Computed values

According to r2SCAN+rVV10 shifted to the HSE06 gap, C<sub>17</sub>H<sub>17</sub>NO in P2<sub>1</sub> has a b-axis refractive index at 589 nm of 1.82, a refractive index at 589 nm in a direction 40° from the a axis of 1.87 and a principal refractive index at 589 nm (axis inclined 41° to c) of 2.14.
At the r2SCAN+rVV10 level, K<sub>2</sub>CaSnTe<sub>4</sub> in I-42m shows a valence-band separation E<sub>v1</sub> − E<sub>v2</sub> of 0.03 eV.
According to r2SCAN, Hf6ZnSb2 in P-62m has a C<sub>abs</sub>/V of a small sphere in water (400–700 nm) of 14 μm²/μm³ and a C<sub>abs</sub>/V of a small sphere in water (700–1350 nm) of 4.3 μm²/μm³.
At the r2SCAN level, HgZn<sub>2</sub>O<sub>3</sub> in Fdd2 shows a mean atoms-in-molecules (AIM) charge on Hg of 0.92 e, a mean atoms-in-molecules (AIM) charge on Zn of 1.29 e and a mean atoms-in-molecules (AIM) charge on O of -1.17 e.
According to r2SCAN, Mg<sub>5</sub>PdAu<sub>2</sub>In<sub>2</sub> in P4/mbm has a Fermi-level density of states of 0.30 per eV per atom.
According to r2SCAN, CsClF4 in I4/mcm has a V<sub>zz</sub>(Cs) of 0.83 ×10²¹ V/m², an asymmetry parameter of the electric field gradient at Cs of 0.00, a size of the Cs NMR quadrupolar coupling C<sub>Q</sub> of 0.069 MHz, a highest ν<sub>NQR</sub>(Cs) of 0.015 MHz, a V<sub>zz</sub>(Cl) of -75.6 ×10²¹ V/m² and an asymmetry parameter of the electric field gradient at Cl of 0.00.
According to r2SCAN, SrAu<sub>6</sub>Ga<sub>2</sub> in C2/m has a mean atoms-in-molecules (AIM) charge on Sr of 1.50 e, a mean atoms-in-molecules (AIM) charge on Au of -0.44 e and a mean atoms-in-molecules (AIM) charge on Ga of 0.56 e.
At the r2SCAN+rVV10 level, Ba2RhZn in P63/mmc shows a mean atoms-in-molecules (AIM) charge on Ba of 0.85 e, a mean atoms-in-molecules (AIM) charge on Rh of -1.33 e and a mean atoms-in-molecules (AIM) charge on Zn of -0.25 e.
According to r2SCAN+U, K<sub>2</sub>PbUCl<sub>8</sub> in P2/m has a ΔH<sub>f</sub> of -1.94 eV atom⁻¹.
At the HSE06 level, Sr<sub>6</sub>Fe<sub>5</sub>O<sub>15</sub> in P1 shows a maximum absolute local magnetic moment on Fe (atomic-sphere integration) of 3.92 μB and a maximum absolute local magnetic moment on O (atomic-sphere integration) of 0.33 μB.
According to r2SCAN shifted to the HSE06 gap, SrCaU<sub>2</sub>O<sub>8</sub> in R-3m has a refractive index extrapolated to infinite wavelength of 2.26, a high-frequency dielectric constant ε<sub>∞</sub> of 5.10, a refractive index at 589 nm of 2.36, a birefringence in the long-wavelength limit of 0.036, an optical anisotropy Δn (589 nm) of 0.097 and an Abbe coefficient of 15.
According to r2SCAN+rVV10, KLaTe<sub>2</sub> in R-3m has a mean atoms-in-molecules (AIM) charge on K of 0.80 e, a mean atoms-in-molecules (AIM) charge on La of 1.76 e and a mean atoms-in-molecules (AIM) charge on Te of -1.28 e.
At the r2SCAN level, LaNiZnN in P4/nmm shows a B<sub>0</sub> of 118 GPa.
According to r2SCAN+rVV10, Rb<sub>2</sub>KBP<sub>2</sub> in C2/c has a mean atoms-in-molecules (AIM) charge on Rb of 0.76 e, a mean atoms-in-molecules (AIM) charge on K of 0.80 e, a mean atoms-in-molecules (AIM) charge on B of -1.15 e and a mean atoms-in-molecules (AIM) charge on P of -0.59 e.
According to r2SCAN+U, In2WO4 in P-3m1 has an E above hull of 228 meV atom⁻¹ and a mass density of 5.86 g/cm3.
At the r2SCAN level, Sr<sub>3</sub>Ag<sub>2</sub>Zn<sub>9</sub> in Immm shows a bandwidth of hyperbolic dispersion of 0.00 eV and an average interband ε₂ between 800 and 2500 nm of 49.